Task: estimate the RPBE on rescaled r²SCAN geometries result for cleavage through a sheet of Ti on Mo sites in the (001) plane of MoSi2 [I4/mmm] (C11b structure with 2.44 Ti atoms per nm² (equivalently 1 per 4 2D primitive cells), neutral cell, separation between planes 1.33 Å apart, both cleavage faces terminated by Si) (remark: not checked against measurements).
Answer: E_seg per Ti atom (bulk → relaxed cleavage surface, negative values weaken cohesion) -0.78 eV, relative shift of the relaxed separation work from the pure-crystal value -6.9 % and relaxed work of separation W_sep (both surfaces combined) 4.05 J m⁻²